Computed values

## the gas-phase dissociative electron attachment e⁻ + TaO(OH)2 → TaO(OH) + OH⁻
B2GP-PLYP-D3(BJ)//ωB97X-D3(BJ) results
remark: not checked against measurements
thermodynamic threshold (T = 0 K): 3.87 eV

## the gas-phase dissociative electron attachment e⁻ + PdS → Pd⁻ + S
r²SCAN-D4//ωB97X-D3(BJ) results
remark: not checked against measurements
thermodynamic threshold (T = 0 K): 2.55 eV

## gas-phase dissociative ionization e⁻ + RhCp(N2) → Rh(N2)⁺ + Cp + 2 e⁻
PBE0-D3(BJ)//ωB97X-D3(BJ) results
remark: not checked against measurements; a ground state's spin is unsure
thermodynamic threshold (T = 0 K): 10.48 eV

## the gas-phase ion-pair formation e⁻ + BEt3 → BEt2⁺ + C2H5⁻ + e⁻
r²SCAN-D4//ωB97X-D3(BJ) results
remark: not checked against measurements
thermodynamic threshold (T = 0 K): 10.29 eV

## the gas-phase dissociative ionization e⁻ + SiOF2 → SiOF + F⁺ + 2 e⁻
r²SCAN-D4//ωB97X-D3(BJ) results
remark: not checked against measurements
thermodynamic threshold (T = 0 K): 23.56 eV

## electron-induced heterolytic cleavage InH(OH)₂ → In(OH)₂⁺ + H⁻ in the gas phase
B2GP-PLYP-D3(BJ)//ωB97X-D3(BJ) results
remark: not checked against measurements
thermodynamic threshold (T = 0 K): 10.00 eV

## gas-phase dissociative ionization e⁻ + Ta(NtBu)Cl → Ta(NtBu) + Cl⁺ + 2 e⁻
ωB97M-V//ωB97X-D3(BJ) results
remark: not checked against measurements; spin-contaminated
thermodynamic threshold (T = 0 K): 17.51 eV

## gas-phase ion-pair formation e⁻ + PO(OMe) → P(OMe)⁺ + O⁻ + e⁻
B2GP-PLYP-D3(BJ)//ωB97X-D3(BJ) results
remark: not checked against measurements
thermodynamic threshold (T = 0 K): 13.53 eV